Relaxed structures from a DFT study of Cu substituting for Mo at the coincidence interface of tetragonal MoSi2(110) with N-terminated TiN(111)

They can include metastable forms and reference structures, such as a clean host or a free molecule. Learned potentials proposed many of the starting structures, and made any amorphous part.

A periodic cell (CuMo25N36Si52Ti27), relaxed in r2SCAN with the first 30 atoms held:
141
Lattice="9.0347 0 0 4.4959 7.8367 0 1.022 0.5919 23.6454" pbc="T T T"
Ti 1.481 0.875 19.153
Ti 4.508 0.895 19.246
Ti 7.517 0.874 19.198
Ti 2.994 3.488 19.2
Ti 5.972 3.499 19.177
Ti 9.009 3.476 19.153
Ti 4.486 6.066 19.177
Ti 10.533 6.091 19.246
Ti 7.482 6.087 19.255
N 4.514 2.606 20.216
N 9.011 5.101 20.225
N 6.029 5.245 20.211
N 12.02 5.245 20.216
N 7.388 7.903 20.225
N 10.524 2.616 20.314
N 10.594 7.89 20.313
N 7.52 2.629 20.369
N 13.536 7.84 20.369
Mo 9.047 1.76 21.849
Si 6.799 3.035 22.034
Si 11.227 3.023 22.005
Si 9.047 4.551 21.963
Si 13.53 7.013 22.034
Si 6.929 8.209 21.963
Si 11.17 8.223 22.036
Mo 4.515 1.828 22.251
Mo 6.718 5.645 22.257
Mo 11.346 5.633 22.251
Si 4.536 4.381 22.397
Si 8.975 6.952 22.472
Si 6.918 0.507 0.716
Si 9.106 1.776 0.659
Mo 6.884 3.088 0.74
Mo 4.601 7.03 0.743
Si 2.361 0.52 0.77
Si 4.625 1.787 0.772
Mo 2.345 3.093 0.816
Si 4.639 4.42 0.823
Si 9.155 4.387 0.768
Si 11.382 5.72 0.773
Mo 9.149 7.033 0.814
Si 6.845 5.697 0.862
Mo 3.504 1.124 3.038
Mo 8.02 1.13 3.015
Si 5.779 2.439 3.015
Si 10.276 2.435 3.034
Si 3.468 3.725 3.038
Si 8 3.723 3.025
Mo 5.747 5.044 3.04
Mo 10.264 5.051 3.038
Si 8.027 6.365 3.047
Si 12.538 6.369 3.018
Si 5.722 7.658 3.026
Si 10.26 7.659 3.05
Si 2.387 0.466 5.298
Si 6.919 0.473 5.296
Si 4.623 1.76 5.295
Si 9.137 1.757 5.304
Mo 2.368 3.068 5.285
Mo 6.892 3.066 5.29
Si 4.634 4.383 5.301
Si 9.155 4.381 5.295
Si 6.868 5.679 5.293
Si 11.39 5.679 5.295
Mo 4.616 6.998 5.288
Mo 9.141 6.993 5.285
Mo 3.505 1.093 7.534
Mo 5.75 5.026 7.52
Mo 10.276 5.007 7.529
Si 8.015 6.318 7.537
Si 10.272 7.629 7.541
Mo 8.042 1.1 7.598
Si 5.767 2.416 7.58
Si 10.289 2.402 7.576
Si 3.486 3.694 7.558
Si 8.009 3.712 7.577
Si 12.543 6.327 7.578
Si 5.75 7.627 7.596
Si 4.619 4.373 9.732
Mo 9.163 6.937 9.694
Si 6.877 0.424 9.82
Si 4.627 1.688 9.803
Mo 2.421 3.073 9.784
Mo 6.81 3.087 9.775
Si 9.173 4.382 9.838
Si 6.92 5.638 9.783
Si 11.367 5.648 9.814
Mo 4.652 6.911 9.818
Si 2.487 0.354 9.857
Si 9.163 1.835 9.933
Cu 7.764 1.456 11.726
Mo 1.445 0.929 12.034
Si 2.994 3.512 12.139
Si 4.528 6.107 12.142
Si 9.12 6.948 12.14
Si 6.066 3.519 12.151
N 4.522 2.829 12.972
N 5.871 5.165 13.003
N 12.197 5.164 12.96
N 10.696 2.753 13.102
N 13.52 7.652 13.102
N 7.616 7.809 13.07
N 7.33 2.744 13.182
N 9.025 5.431 13.205
N 10.391 7.782 13.191
Ti 9.052 1.793 14.118
Ti 10.455 4.442 14.234
Ti 3.022 1.696 14.264
Ti 5.986 1.665 14.274
Ti 7.611 4.46 14.253
Ti 6.076 7.026 14.281
Ti 11.935 7.026 14.259
Ti 4.502 4.375 14.463
Ti 8.954 7.029 14.55
N 7.518 0.896 15.44
N 9.021 3.517 15.44
N 1.492 0.903 15.476
N 2.997 3.51 15.516
N 5.996 3.511 15.53
N 4.494 6.116 15.519
N 10.534 6.113 15.546
N 4.508 0.937 15.577
N 7.473 6.098 15.567
Ti 4.488 2.617 16.744
Ti 7.5 2.631 16.665
Ti 10.528 2.661 16.654
Ti 6.023 5.271 16.734
Ti 12.016 5.254 16.75
Ti 13.492 7.855 16.663
Ti 9.017 5.26 16.754
Ti 7.507 7.857 16.768
Ti 10.511 7.859 16.767
N 2.977 1.768 17.941
N 6.032 1.761 17.948
N 9.008 1.753 17.924
N 7.514 4.35 17.93
N 10.517 4.351 17.938
N 5.979 6.993 17.937
N 4.492 4.366 17.966
N 9.004 6.987 18
N 12.03 6.998 17.953

A periodic cell (CuMo25N36Si52Ti27), relaxed in r2SCAN with the first 30 atoms held:
141
Lattice="9.0347 0 0 4.4959 7.8367 0 1.022 0.5919 23.6454" pbc="T T T"
Ti 1.481 0.875 19.153
Ti 4.508 0.895 19.246
Ti 7.517 0.874 19.198
Ti 2.994 3.488 19.2
Ti 5.972 3.499 19.177
Ti 9.009 3.476 19.153
Ti 4.486 6.066 19.177
Ti 10.533 6.091 19.246
Ti 7.482 6.087 19.255
N 4.514 2.606 20.216
N 9.011 5.101 20.225
N 6.029 5.245 20.211
N 12.02 5.245 20.216
N 7.388 7.903 20.225
N 10.524 2.616 20.314
N 10.594 7.89 20.313
N 7.52 2.629 20.369
N 13.536 7.84 20.369
Mo 9.047 1.76 21.849
Si 6.799 3.035 22.034
Si 11.227 3.023 22.005
Si 9.047 4.551 21.963
Si 13.53 7.013 22.034
Si 6.929 8.209 21.963
Si 11.17 8.223 22.036
Mo 4.515 1.828 22.251
Mo 6.718 5.645 22.257
Mo 11.346 5.633 22.251
Si 4.536 4.381 22.397
Si 8.975 6.952 22.472
Si 6.902 0.518 0.711
Si 9.091 1.786 0.651
Mo 6.869 3.1 0.749
Mo 4.585 7.042 0.749
Si 2.349 0.53 0.765
Si 4.61 1.798 0.771
Mo 2.331 3.104 0.817
Si 4.626 4.433 0.821
Si 9.142 4.4 0.765
Si 11.367 5.731 0.771
Mo 9.134 7.044 0.819
Si 6.83 5.709 0.86
Mo 3.475 1.143 3.044
Mo 7.993 1.151 3.025
Si 5.753 2.461 3.012
Si 10.25 2.458 3.022
Si 3.439 3.746 3.027
Si 7.972 3.745 3.018
Mo 5.719 5.067 3.048
Mo 10.234 5.073 3.044
Si 7.998 6.386 3.05
Si 12.511 6.392 3.012
Si 5.694 7.678 3.018
Si 10.23 7.679 3.046
Si 2.344 0.494 5.284
Si 6.884 0.508 5.288
Si 4.585 1.792 5.283
Si 9.094 1.789 5.294
Mo 2.328 3.103 5.288
Mo 6.85 3.099 5.297
Si 4.597 4.417 5.288
Si 9.109 4.415 5.284
Si 6.815 5.702 5.318
Si 11.349 5.712 5.283
Mo 4.575 7.026 5.297
Mo 9.098 7.024 5.306
Mo 3.453 1.147 7.537
Si 10.247 2.457 7.52
Si 3.434 3.743 7.516
Mo 10.226 5.052 7.537
Si 7.955 6.361 7.528
Si 10.238 7.684 7.534
Mo 8.016 1.164 7.599
Si 5.717 2.463 7.554
Si 7.969 3.749 7.603
Mo 5.678 5.043 7.569
Si 12.495 6.36 7.554
Si 5.696 7.675 7.603
Cu 2.349 3.115 9.645
Si 4.626 1.721 9.746
Si 11.309 5.784 9.746
Mo 9.097 7.023 9.682
Si 2.421 0.426 9.837
Mo 6.777 3.131 9.799
Si 9.087 4.514 9.837
Si 6.836 5.713 9.783
Mo 4.566 6.948 9.799
Si 6.786 0.452 9.877
Si 8.792 1.614 10.069
Si 4.555 4.393 10.098
Mo 1.287 1.05 11.961
Mo 9.065 3.22 11.961
Si 3.382 3.713 12.084
Si 9.068 7.005 12.148
Si 6.109 3.551 12.16
Si 4.599 6.159 12.159
N 11.03 2.91 12.777
N 4.643 2.821 12.999
N 5.935 5.191 13.027
N 12.272 5.25 12.999
N 7.4 2.75 13.149
N 9.043 5.363 13.091
N 13.581 7.676 13.149
N 7.632 7.802 13.091
N 10.388 7.769 13.195
Ti 3.01 1.722 14.217
Ti 6.02 1.662 14.225
Ti 10.505 4.379 14.218
Ti 11.953 7.02 14.225
Ti 8.967 1.714 14.281
Ti 7.634 4.455 14.29
Ti 6.143 7.03 14.29
Ti 4.556 4.392 14.502
Ti 9.025 6.979 14.57
N 1.514 0.895 15.472
N 4.522 0.932 15.529
N 7.503 0.866 15.467
N 3.015 3.499 15.492
N 6.034 3.509 15.538
N 9.044 3.494 15.472
N 4.524 6.113 15.538
N 10.572 6.085 15.53
N 7.5 6.097 15.571
Ti 10.56 2.636 16.645
Ti 4.507 2.601 16.74
Ti 7.504 2.624 16.681
Ti 9.034 5.228 16.739
Ti 12.012 5.241 16.74
Ti 13.524 7.83 16.681
Ti 7.509 7.861 16.739
Ti 6.062 5.265 16.752
Ti 10.533 7.854 16.767
N 9.02 1.745 17.929
N 2.99 1.764 17.94
N 7.522 4.347 17.942
N 10.532 4.341 17.94
N 5.993 6.988 17.942
N 6.034 1.75 17.952
N 4.5 4.36 17.963
N 9.023 6.979 17.991
N 12.035 6.989 17.951

A periodic cell (CuMo25N36Si52Ti27), relaxed in r2SCAN with the first 30 atoms held:
141
Lattice="9.0347 0 0 4.4959 7.8367 0 1.022 0.5919 23.6454" pbc="T T T"
Ti 1.481 0.875 19.153
Ti 4.508 0.895 19.246
Ti 7.517 0.874 19.198
Ti 2.994 3.488 19.2
Ti 5.972 3.499 19.177
Ti 9.009 3.476 19.153
Ti 4.486 6.066 19.177
Ti 10.533 6.091 19.246
Ti 7.482 6.087 19.255
N 4.514 2.606 20.216
N 9.011 5.101 20.225
N 6.029 5.245 20.211
N 12.02 5.245 20.216
N 7.388 7.903 20.225
N 10.524 2.616 20.314
N 10.594 7.89 20.313
N 7.52 2.629 20.369
N 13.536 7.84 20.369
Mo 9.047 1.76 21.849
Si 6.799 3.035 22.034
Si 11.227 3.023 22.005
Si 9.047 4.551 21.963
Si 13.53 7.013 22.034
Si 6.929 8.209 21.963
Si 11.17 8.223 22.036
Mo 4.515 1.828 22.251
Mo 6.718 5.645 22.257
Mo 11.346 5.633 22.251
Si 4.536 4.381 22.397
Si 8.975 6.952 22.472
Si 6.905 0.52 0.716
Si 9.092 1.787 0.656
Si 2.349 0.531 0.769
Si 4.61 1.798 0.774
Mo 2.333 3.105 0.83
Mo 6.869 3.099 0.761
Si 4.626 4.433 0.824
Si 9.144 4.4 0.769
Si 11.367 5.73 0.774
Mo 4.585 7.043 0.761
Mo 9.134 7.044 0.83
Si 6.828 5.709 0.862
Mo 7.994 1.151 3.045
Si 5.755 2.462 3.018
Si 10.253 2.459 3.041
Si 3.44 3.746 3.046
Si 7.974 3.744 3.028
Si 8.004 6.389 3.05
Si 12.513 6.393 3.018
Si 5.694 7.681 3.028
Mo 3.477 1.147 3.064
Mo 5.721 5.067 3.061
Mo 10.239 5.071 3.064
Si 10.232 7.68 3.051
Si 2.349 0.503 5.299
Si 6.884 0.508 5.299
Si 4.585 1.796 5.297
Si 9.098 1.79 5.314
Mo 2.33 3.103 5.344
Mo 6.853 3.102 5.318
Si 4.597 4.416 5.306
Si 9.118 4.413 5.299
Si 6.828 5.708 5.299
Si 11.354 5.71 5.296
Mo 4.58 7.027 5.318
Mo 9.105 7.027 5.324
Si 7.967 6.368 7.514
Mo 3.464 1.127 7.588
Mo 7.979 1.142 7.624
Si 10.219 2.44 7.628
Si 5.72 2.452 7.571
Si 3.441 3.747 7.598
Si 7.965 3.749 7.578
Mo 5.715 5.064 7.564
Mo 10.215 5.07 7.588
Si 12.487 6.367 7.57
Si 5.694 7.67 7.578
Si 10.23 7.679 7.55
Cu 9.108 7.03 9.742
Si 2.386 0.44 9.8
Si 4.586 1.836 9.784
Mo 2.35 3.115 9.836
Mo 6.785 3.143 9.806
Si 9.082 4.477 9.799
Si 6.781 5.681 9.769
Si 11.388 5.691 9.784
Mo 4.581 6.947 9.806
Si 6.883 0.507 9.861
Si 4.578 4.405 9.85
Si 9.031 1.751 10.021
Mo 1.445 0.955 11.981
Mo 9.06 3.404 11.98
Si 3.101 3.55 12.147
Si 9.104 7.027 12.136
Si 6.051 3.523 12.16
Si 4.546 6.121 12.16
N 4.552 2.827 12.979
N 5.892 5.166 12.998
N 12.231 5.167 12.979
N 9.049 5.393 13.022
N 7.661 7.792 13.022
N 7.372 2.738 13.106
N 10.759 2.752 13.079
N 13.557 7.658 13.107
N 10.394 7.774 13.146
Ti 9.036 1.754 14.126
Ti 6.024 1.661 14.24
Ti 11.953 7.024 14.24
Ti 3.057 1.694 14.284
Ti 7.613 4.44 14.269
Ti 10.503 4.434 14.285
Ti 6.12 7.021 14.269
Ti 4.526 4.374 14.481
Ti 8.998 6.963 14.538
N 7.537 0.886 15.43
N 1.506 0.89 15.456
N 4.526 0.916 15.535
N 3.011 3.497 15.517
N 6.028 3.5 15.517
N 9.035 3.489 15.456
N 4.515 6.113 15.517
N 10.561 6.096 15.536
N 7.494 6.094 15.565
Ti 4.513 2.617 16.75
Ti 7.508 2.612 16.666
Ti 10.55 2.63 16.652
Ti 6.046 5.256 16.725
Ti 10.508 7.84 16.746
Ti 13.515 7.839 16.666
Ti 12.028 5.239 16.75
Ti 9.03 5.252 16.75
Ti 7.527 7.846 16.75
N 6.039 1.748 17.945
N 9.017 1.743 17.926
N 2.991 1.755 17.938
N 7.523 4.343 17.93
N 10.525 4.347 17.938
N 5.991 6.991 17.93
N 12.036 6.994 17.945
N 4.501 4.361 17.963
N 9.016 6.975 17.998

A periodic cell (CuMo25N36Si52Ti27), relaxed in r2SCAN with the first 30 atoms held:
141
Lattice="9.0347 0 0 4.4959 7.8367 0 1.022 0.5919 23.6454" pbc="T T T"
Ti 1.481 0.875 19.153
Ti 4.508 0.895 19.246
Ti 7.517 0.874 19.198
Ti 2.994 3.488 19.2
Ti 5.972 3.499 19.177
Ti 9.009 3.476 19.153
Ti 4.486 6.066 19.177
Ti 10.533 6.091 19.246
Ti 7.482 6.087 19.255
N 4.514 2.606 20.216
N 9.011 5.101 20.225
N 6.029 5.245 20.211
N 12.02 5.245 20.216
N 7.388 7.903 20.225
N 10.524 2.616 20.314
N 10.594 7.89 20.313
N 7.52 2.629 20.369
N 13.536 7.84 20.369
Mo 9.047 1.76 21.849
Si 6.799 3.035 22.034
Si 11.227 3.023 22.005
Si 9.047 4.551 21.963
Si 13.53 7.013 22.034
Si 6.929 8.209 21.963
Si 11.17 8.223 22.036
Mo 4.515 1.828 22.251
Mo 6.718 5.645 22.257
Mo 11.346 5.633 22.251
Si 4.536 4.381 22.397
Si 8.975 6.952 22.472
Si 6.911 0.518 0.712
Si 9.101 1.787 0.657
Mo 6.878 3.1 0.738
Mo 4.595 7.042 0.74
Si 2.355 0.531 0.767
Si 4.619 1.799 0.771
Mo 2.339 3.104 0.814
Si 4.632 4.432 0.822
Si 9.15 4.399 0.766
Si 11.376 5.732 0.771
Mo 9.143 7.045 0.812
Si 6.839 5.71 0.861
Mo 3.492 1.145 3.035
Mo 8.009 1.152 3.011
Si 5.766 2.461 3.008
Si 10.265 2.458 3.032
Si 3.456 3.747 3.037
Si 7.99 3.745 3.02
Mo 5.735 5.066 3.035
Mo 10.253 5.073 3.034
Si 8.015 6.388 3.045
Si 12.527 6.391 3.013
Si 5.711 7.68 3.021
Si 10.249 7.681 3.046
Si 2.369 0.501 5.297
Si 6.903 0.506 5.297
Si 4.603 1.792 5.286
Si 9.123 1.791 5.298
Mo 2.348 3.102 5.286
Mo 6.871 3.102 5.276
Si 4.615 4.414 5.297
Si 9.139 4.414 5.289
Si 6.851 5.712 5.287
Si 11.373 5.711 5.287
Mo 4.603 7.027 5.277
Mo 9.125 7.024 5.283
Mo 3.481 1.139 7.537
Si 7.979 3.742 7.536
Mo 5.729 5.067 7.515
Mo 10.253 5.051 7.54
Si 7.994 6.369 7.53
Si 10.259 7.68 7.547
Mo 8.018 1.143 7.554
Si 10.252 2.436 7.609
Si 5.743 2.456 7.553
Si 3.456 3.734 7.567
Si 12.531 6.378 7.552
Si 5.72 7.675 7.586
Mo 6.782 3.127 9.733
Si 4.592 4.42 9.739
Si 9.076 4.365 9.74
Mo 9.155 7.022 9.7
Si 2.428 0.411 9.805
Si 6.915 0.512 9.816
Si 4.615 1.776 9.785
Mo 2.385 3.13 9.813
Si 6.887 5.689 9.775
Si 11.391 5.733 9.759
Mo 4.638 6.955 9.8
Si 8.969 1.857 10.197
Cu 10.045 5.247 11.63
Mo 1.428 0.924 12.016
Si 9.1 7.59 12.012
Si 6.127 3.479 12.142
Si 4.537 6.12 12.125
Si 3.017 3.476 12.156
N 4.536 2.812 12.982
N 5.873 5.157 12.995
N 12.2 5.161 12.952
N 10.715 2.702 13.13
N 13.523 7.669 13.089
N 7.652 7.863 13.051
N 7.341 2.744 13.21
N 10.382 7.852 13.186
N 9.044 5.26 13.3
Ti 9.002 1.774 14.048
Ti 11.969 7.036 14.244
Ti 3.036 1.697 14.342
Ti 6.011 1.703 14.291
Ti 7.601 4.421 14.279
Ti 10.47 4.38 14.293
Ti 6.09 7.022 14.265
Ti 4.516 4.363 14.457
Ti 8.992 6.946 14.476
N 7.527 0.89 15.438
N 1.495 0.883 15.475
N 3.007 3.496 15.533
N 5.996 3.505 15.546
N 9.022 3.478 15.468
N 4.502 6.114 15.509
N 10.55 6.102 15.533
N 4.522 0.898 15.573
N 7.49 6.092 15.552
Ti 7.498 2.609 16.684
Ti 10.539 2.619 16.676
Ti 12.017 5.236 16.746
Ti 6.027 5.266 16.733
Ti 13.506 7.854 16.654
Ti 4.493 2.617 16.759
Ti 9.021 5.258 16.758
Ti 7.523 7.829 16.763
Ti 10.505 7.844 16.753
N 9.009 1.745 17.929
N 2.982 1.751 17.944
N 7.513 4.346 17.934
N 10.523 4.344 17.941
N 5.985 6.99 17.933
N 12.032 6.992 17.945
N 6.035 1.746 17.952
N 4.496 4.361 17.968
N 9.011 6.978 18

A periodic cell (CuMo25N36Si52Ti27), relaxed in r2SCAN with the first 30 atoms held:
141
Lattice="9.0347 0 0 4.4959 7.8367 0 1.022 0.5919 23.6454" pbc="T T T"
Ti 1.481 0.875 19.153
Ti 4.508 0.895 19.246
Ti 7.517 0.874 19.198
Ti 2.994 3.488 19.2
Ti 5.972 3.499 19.177
Ti 9.009 3.476 19.153
Ti 4.486 6.066 19.177
Ti 10.533 6.091 19.246
Ti 7.482 6.087 19.255
N 4.514 2.606 20.216
N 9.011 5.101 20.225
N 6.029 5.245 20.211
N 12.02 5.245 20.216
N 7.388 7.903 20.225
N 10.524 2.616 20.314
N 10.594 7.89 20.313
N 7.52 2.629 20.369
N 13.536 7.84 20.369
Mo 9.047 1.76 21.849
Si 6.799 3.035 22.034
Si 11.227 3.023 22.005
Si 9.047 4.551 21.963
Si 13.53 7.013 22.034
Si 6.929 8.209 21.963
Si 11.17 8.223 22.036
Mo 4.515 1.828 22.251
Mo 6.718 5.645 22.257
Mo 11.346 5.633 22.251
Si 4.536 4.381 22.397
Si 8.975 6.952 22.472
Si 6.922 0.518 0.71
Si 9.111 1.787 0.658
Mo 6.888 3.1 0.737
Mo 4.606 7.041 0.739
Si 2.365 0.531 0.768
Si 4.63 1.798 0.769
Mo 2.349 3.104 0.815
Si 4.642 4.43 0.821
Si 9.16 4.398 0.767
Si 11.386 5.732 0.769
Mo 9.154 7.044 0.81
Si 6.849 5.709 0.86
Mo 3.512 1.145 3.034
Mo 8.029 1.151 3.01
Si 5.787 2.46 3.01
Si 10.285 2.456 3.032
Si 3.476 3.745 3.034
Si 8.009 3.744 3.02
Mo 5.755 5.066 3.035
Mo 10.273 5.072 3.033
Si 8.036 6.387 3.044
Si 12.547 6.391 3.01
Si 5.731 7.679 3.021
Si 10.269 7.681 3.044
Si 2.399 0.498 5.295
Si 6.932 0.505 5.296
Si 4.634 1.791 5.287
Si 9.149 1.789 5.296
Mo 2.378 3.099 5.283
Mo 6.901 3.101 5.28
Si 4.644 4.413 5.291
Si 9.168 4.412 5.29
Si 6.881 5.711 5.285
Si 11.404 5.711 5.279
Mo 4.63 7.026 5.28
Mo 9.154 7.025 5.28
Mo 3.525 1.13 7.535
Si 3.505 3.732 7.549
Mo 5.767 5.061 7.514
Mo 10.292 5.053 7.52
Si 8.034 6.364 7.528
Si 10.298 7.673 7.538
Mo 8.052 1.145 7.565
Si 10.295 2.429 7.592
Si 5.789 2.46 7.567
Si 8.024 3.749 7.558
Si 12.553 6.369 7.567
Si 5.751 7.672 7.58
Si 9.272 4.321 9.735
Si 4.629 4.416 9.739
Si 6.879 5.743 9.727
Mo 9.177 7.023 9.703
Si 2.449 0.437 9.805
Si 6.932 0.508 9.825
Si 4.672 1.766 9.789
Mo 2.461 3.101 9.77
Mo 6.849 3.145 9.778
Si 11.388 5.705 9.814
Mo 4.648 6.952 9.8
Si 9.022 1.833 10.159
Cu 8.239 5.196 11.553
Mo 1.419 0.918 12.024
Si 9.098 7.588 12.011
Si 2.998 3.503 12.14
Si 4.509 6.118 12.129
Si 6.115 3.468 12.161
N 4.522 2.814 12.98
N 5.857 5.163 13.005
N 12.189 5.153 12.961
N 7.639 7.879 13.048
N 10.688 2.726 13.097
N 13.502 7.67 13.088
N 7.316 2.72 13.236
N 10.367 7.83 13.189
N 8.99 5.257 13.311
Ti 8.988 1.768 14.055
Ti 10.438 4.395 14.249
Ti 11.949 7.022 14.236
Ti 3.013 1.713 14.328
Ti 5.99 1.685 14.301
Ti 7.559 4.397 14.325
Ti 6.069 7.029 14.265
Ti 4.498 4.362 14.457
Ti 8.969 6.94 14.472
N 7.509 0.881 15.442
N 1.48 0.887 15.474
N 2.989 3.499 15.524
N 9.009 3.476 15.47
N 4.487 6.114 15.51
N 10.527 6.096 15.524
N 4.499 0.897 15.572
N 5.98 3.498 15.556
N 7.467 6.098 15.564
Ti 7.482 2.601 16.694
Ti 10.523 2.626 16.668
Ti 11.998 5.233 16.74
Ti 6.008 5.266 16.741
Ti 13.492 7.854 16.655
Ti 4.484 2.617 16.759
Ti 9.009 5.255 16.76
Ti 7.507 7.833 16.764
Ti 10.489 7.839 16.755
N 9.003 1.743 17.93
N 2.972 1.752 17.941
N 7.505 4.345 17.936
N 10.515 4.345 17.941
N 5.975 6.991 17.935
N 12.023 6.99 17.944
N 6.025 1.742 17.955
N 4.487 4.361 17.968
N 9.001 6.977 17.998

A periodic cell (CuMo25N36Si52Ti27), relaxed in r2SCAN with the first 30 atoms held:
141
Lattice="9.0347 0 0 4.4959 7.8367 0 1.022 0.5919 23.6454" pbc="T T T"
Ti 1.481 0.875 19.153
Ti 4.508 0.895 19.246
Ti 7.517 0.874 19.198
Ti 2.994 3.488 19.2
Ti 5.972 3.499 19.177
Ti 9.009 3.476 19.153
Ti 4.486 6.066 19.177
Ti 10.533 6.091 19.246
Ti 7.482 6.087 19.255
N 4.514 2.606 20.216
N 9.011 5.101 20.225
N 6.029 5.245 20.211
N 12.02 5.245 20.216
N 7.388 7.903 20.225
N 10.524 2.616 20.314
N 10.594 7.89 20.313
N 7.52 2.629 20.369
N 13.536 7.84 20.369
Mo 9.047 1.76 21.849
Si 6.799 3.035 22.034
Si 11.227 3.023 22.005
Si 9.047 4.551 21.963
Si 13.53 7.013 22.034
Si 6.929 8.209 21.963
Si 11.17 8.223 22.036
Mo 4.515 1.828 22.251
Mo 6.718 5.645 22.257
Mo 11.346 5.633 22.251
Si 4.536 4.381 22.397
Si 8.975 6.952 22.472
Si 6.914 0.508 0.716
Si 9.103 1.777 0.658
Mo 6.88 3.09 0.741
Mo 4.598 7.032 0.743
Si 2.358 0.521 0.77
Si 4.622 1.789 0.773
Mo 2.341 3.094 0.816
Si 4.635 4.422 0.823
Si 9.152 4.389 0.768
Si 11.378 5.722 0.774
Mo 9.146 7.035 0.815
Si 6.842 5.699 0.863
Mo 3.498 1.126 3.039
Mo 8.014 1.132 3.015
Si 5.772 2.442 3.015
Si 10.271 2.438 3.035
Si 3.462 3.727 3.039
Si 7.994 3.725 3.025
Mo 5.741 5.046 3.04
Mo 10.258 5.053 3.039
Si 8.021 6.367 3.048
Si 12.532 6.371 3.017
Si 5.716 7.66 3.026
Si 10.254 7.661 3.049
Si 2.379 0.471 5.299
Si 6.909 0.475 5.292
Si 4.614 1.763 5.296
Si 9.129 1.761 5.306
Mo 2.359 3.071 5.289
Mo 6.882 3.071 5.288
Si 4.624 4.384 5.301
Si 9.147 4.383 5.297
Si 6.86 5.681 5.293
Si 11.381 5.681 5.294
Mo 4.609 6.998 5.286
Mo 9.133 6.996 5.288
Mo 3.493 1.1 7.541
Mo 5.74 5.022 7.521
Mo 10.266 5.008 7.535
Si 8.01 6.326 7.534
Mo 8.031 1.105 7.574
Si 5.759 2.415 7.571
Si 10.27 2.405 7.596
Si 3.466 3.695 7.568
Si 8.002 3.714 7.581
Si 12.53 6.327 7.571
Si 5.741 7.625 7.584
Si 10.273 7.64 7.552
Si 4.609 4.357 9.734
Mo 9.162 6.963 9.694
Si 4.632 1.702 9.817
Mo 2.397 3.066 9.816
Mo 6.808 3.11 9.778
Si 9.129 4.447 9.823
Si 6.897 5.663 9.77
Si 11.361 5.658 9.818
Mo 4.637 6.898 9.8
Si 2.483 0.36 9.857
Si 6.891 0.455 9.863
Si 9.096 1.636 9.923
Cu 8.754 3.036 11.685
Mo 1.455 0.922 12.043
Si 6.07 3.505 12.15
Si 4.534 6.13 12.14
Si 9.13 6.944 12.138
Si 3.025 3.525 12.15
N 4.531 2.828 12.979
N 5.876 5.165 12.999
N 12.206 5.171 12.963
N 10.714 2.766 13.102
N 13.53 7.669 13.105
N 7.616 7.804 13.07
N 7.364 2.774 13.164
N 9.034 5.421 13.196
N 10.384 7.778 13.201
Ti 9.027 1.745 14.113
Ti 6.009 1.661 14.242
Ti 11.942 7.032 14.234
Ti 3.019 1.698 14.274
Ti 7.6 4.467 14.277
Ti 10.461 4.453 14.265
Ti 6.084 7.017 14.282
Ti 4.511 4.38 14.464
Ti 8.952 7.031 14.546
N 7.52 0.893 15.434
N 9.022 3.511 15.443
N 1.493 0.898 15.476
N 3.001 3.51 15.517
N 6.003 3.512 15.527
N 4.496 6.116 15.52
N 10.539 6.117 15.546
N 4.519 0.94 15.567
N 7.478 6.104 15.578
Ti 4.492 2.617 16.738
Ti 7.506 2.632 16.663
Ti 10.525 2.658 16.654
Ti 6.026 5.271 16.739
Ti 13.494 7.851 16.663
Ti 12.018 5.249 16.75
Ti 9.016 5.26 16.755
Ti 7.509 7.855 16.769
Ti 10.516 7.856 16.762
N 2.981 1.768 17.94
N 6.034 1.76 17.945
N 9.008 1.751 17.924
N 7.515 4.349 17.931
N 10.518 4.351 17.939
N 5.98 6.994 17.938
N 4.494 4.365 17.966
N 9.007 6.99 17.999
N 12.03 6.998 17.952
